First-principles data

Formula	Space group	Case	Theory	Remark	Result
barium magnesium bismuth fluoride (BaMgBiF)	P4/nmm	V_Mg center, in the growth environment that most promotes this defect	r2SCAN+rVV10 with HSE06 band edges	further charges may be stable	charge-state +2 formation energy (E_F at the VB maximum) 1.69 eV; charge-state -2 formation energy (E_F at the VB maximum) 2.53 eV
C11H16Ag4I4N4	P2/c	-	r2SCAN+rVV10	-	energy above the convex hull 174 meV/atom; cohesion energy 4.23 eV per atom; mass density 3.61 g/cm^3; ΔH_f (incl. SOC) -0.131 eV per atom
HgBeSe2	I-42d	(110) surface, ending in Se over HgBe, from the bulk band edges	HSE06	-	ionization potential (IP) 6.0 eV
cubic Y2O3	Ia-3	F_O-H_i complex	HSE06	-	transition level ε(2+/0) measured from the VBM 3.15 eV; transition level ε(2+/0) measured down from the CBM 2.51 eV; transition level ε(0/-) measured from the VBM 5.36 eV; transition level ε(0/-) measured down from the CBM 0.30 eV; transition level ε(-/2-) measured from the VBM 5.51 eV; transition level ε(-/2-) measured down from the CBM 0.15 eV
Cd4BeS5	I-4	N on S's site, site 8g at 0.08 0.82 0.79, in the growth that favours it most	r2SCAN with HSE06 band edges	further charges may be stable	defect formation enthalpy with the Fermi energy at midgap 2.93 eV
P2N6H10S	P21/c	Br_S center	r2SCAN+rVV10 with HSE06 band edges	-	no-phonon line energy for electron trapping by the defect in charge state 0 2.61 eV; structural relaxation energy after a defect of charge 0 captures an electron 1.49 eV; mean energy of the phonons coupled to electron capture by a center of charge 0 81 meV; classical barrier for nonradiative electron capture in the 0 charge state 0.21 eV; free-to-bound emission peak (radiative electron capture, initial q = 0) 1.11 eV; full width at half maximum of the emission band at 300 K for electron capture at charge 0 0.86 eV
Ti3O3N2	Cmcm	N_O center, Wyckoff 4c, x = 0, y = 0.75, z = 0.25	HSE06	-	transition level ε(3+/-) measured from the VBM 0.58 eV; transition level ε(3+/-) measured down from the CBM 2.15 eV
NbMo4	C2/m	(110) surface, ending in Mo over Mo and Nb	r²SCAN	-	surface energy 3.2 J/m²